DFT results

Calculations on ZrSe2 [R-3m, rhombohedral] with r²SCAN and r²SCAN+rVV10 yield an electronic contribution to the dielectric constant of 10.0, an ε_0 − ε_∞ of 30.7, a refractive index of 3.17, a birefringence of 1.155, a below-bandgap Fresnel reflectance of 0.270 and an electronic polarisability of 14.2 Å³ per formula unit.
Calculations on holes in SnBrCl [Pnma] with HSE06 with spin–orbit coupling yield a S at carrier concentration 1e+18 cm⁻³ and T = 600 K of 744 μV K⁻¹, a S at carrier concentration 1e+19 cm⁻³ and T = 600 K of 546 μV K⁻¹, a S at carrier concentration 1e+20 cm⁻³ and T = 600 K of 348 μV K⁻¹ and a S at carrier concentration 1e+21 cm⁻³ and T = 600 K of 157 μV K⁻¹.
Calculations on vacancy-ordered double perovskite Cs2PdI6 with r²SCAN+rVV10 yield a 1D u_rms(Cs) at 0 K of 0.052 Å, a 1D u_rms(Pd) at 0 K of 0.039 Å and a 1D u_rms(I) at 0 K of 0.050 Å.
Calculations on RbCd4As3 [R-3m, rhombohedral] with r²SCAN with spin–orbit coupling (remark: The undoped crystal's own electrons and holes change the coefficient by 10 μV/K or more up to 10¹⁹ per cm³ at 300 K, up to 10²⁰ at 600 K and up to 10²⁰ at 900 K, and the second set's often at heavier doping and lower temperature too. Those values, of which some even have their sign reversed, hang on the gap, and on giving electrons and holes the same relaxation time. r2SCAN usually makes a gap too narrow) yield an intrinsic Seebeck coefficient at room temperature with DOS scattering of -160 μV K⁻¹, an intrinsic Seebeck coefficient at 600 K with DOS scattering of -138 μV K⁻¹ and an intrinsic Seebeck coefficient at 900 K with DOS scattering of -114 μV K⁻¹.
With r²SCAN+rVV10, we obtain for CsPbPS4 [Pnma, orthorhombic] a formation enthalpy of -0.9 eV/atom.
With r²SCAN+rVV10, we obtain for C2H10CdCl4N2 [P21/c, monoclinic] a 1D u_rms(N) at 298 K of 0.172 Å, a 1D u_rms(H) at 298 K of 0.242 Å, a 1D u_rms(Cd) at 298 K of 0.132 Å, a 1D u_rms(C) at 298 K of 0.169 Å and a 1D u_rms(Cl) at 298 K of 0.166 Å.
Calculations on KLi2As [Pmmn, orthorhombic] (absolute temperature 300 K) with DFT-r2SCAN yield a median speed of the phonons responsible for heat conduction along the easiest heat-flow direction of 2.1 km s⁻¹ and a median τ_ph (heat carriers, highest-κ direction) of 5.6 ps.
With r²SCAN+rVV10, we obtain for In4SbAs3 [P-43m, cubic] (absolute temperature 300 K) a lattice thermal conductivity κ_L of 14 W m⁻¹ K⁻¹, a phonon thermal conductivity of the isotopically pure crystal of 14 W m⁻¹ K⁻¹, a phonon thermal conductivity for a grain size of 100 nm of 5.4 W m⁻¹ K⁻¹, a lattice component of thermal diffusivity of 11 mm²/s, a heat capacity at constant volume (C_v) of 1.33 MJ/(m³ K) and an anharmonic linewidth/frequency (heat-capacity-weighted, %) of 0.99.
Calculations on BaYFe2O5 [Pmma, orthorhombic] with r²SCAN+U yield a formation enthalpy of -2.6 eV/atom.
With r²SCAN+rVV10, we obtain for Cs3RbK2Bi2 [P3m1, trigonal] an rms displacement of Cs along c at 298 K of 0.178 Å, a root mean square atomic displacement (Cs, ⊥ c, 298 K) of 0.215 Å, an rms displacement of Rb along c at 298 K of 0.191 Å, a root mean square atomic displacement (Rb, ⊥ c, 298 K) of 0.233 Å, an rms displacement of K along c at 298 K of 0.300 Å and a root mean square atomic displacement (K, ⊥ c, 298 K) of 0.175 Å.
Calculations on n-type carriers in InSe3 [P1, triclinic] with HSE06 with spin–orbit coupling yield a S at carrier concentration 1e+18 cm⁻³ and T = 300 K of -457 μV K⁻¹, a S at carrier concentration 1e+19 cm⁻³ and T = 300 K of -262 μV K⁻¹, a S at carrier concentration 1e+20 cm⁻³ and T = 300 K of -98 μV K⁻¹ and a S at carrier concentration 1e+21 cm⁻³ and T = 300 K of -24 μV K⁻¹.
With DFT-r2SCAN, we obtain for β-BaP2O6 a C44 of 15.5 GPa, a C55 of 29.6 GPa and a C66 of 26.9 GPa.
Calculations on BaMg5Sb4 [P-3m1, trigonal] with r²SCAN+rVV10 (remark: without LO-TO splitting) yield a highest optical phonon frequency at Γ of 257 cm⁻¹.
With r²SCAN+rVV10, we obtain for Sr5Si2P6 [Pbam] (at 300 K) a v_median of heat carriers along the axis of smallest κ of 2.2 km s⁻¹ and a median phonon scattering time for heat-carrying modes in the direction of poorest heat conduction of 16 ps.
Calculations on BaAu2SnSe3S [P1, triclinic] with r²SCAN+rVV10 and r²SCAN yield a frequency of the strongest Raman-active phonon of 196 cm⁻¹, a Raman peak area percent (strongest line) of 43, a differential Raman cross section per unit volume of the strongest line of 8600 ×10⁻⁹ per cm per sr, a summed Raman efficiency ΣS_i (all peaks) of 20000 ×10⁻⁹ per cm per sr and a directionally averaged high-frequency permittivity of 7.13.
Calculations on RhSbP [P21/c] with DFT-r2SCAN yield a mean atomic volume of 18 Å3/atom.